Simulation summary

At the optB88-vdW level, W replacing Cr (WCr) in CrMn2Ni (P4/mmm, #123) (site fraction 1/8) (remark: doubtful: it includes the strain energy of another functional's geometry) shows a substitution energy of 0.4 eV.
At the r²SCAN level, Ag replacing Cd (AgCd) (site 2 of 3) in Cd3Zn3SeTe5 (P1, #1) (site fraction 1/6) shows a substitution energy of 1.4 eV.
According to r2SCAN+D3(BJ)-ATM+SOC, Te replacing S (TeS) in tin(IV) sulfide (SnS2) (Fd-3m, #227) (site fraction 1/32) has a substitution energy of 1.0 eV.
According to SevenNet-l3i5 (machine-learned potential), P replacing S (PS) (site 3 of 6) in Hg2Zn2S3Te (Pm, #6) (site fraction 1/12) has a substitution energy of 0.8 eV.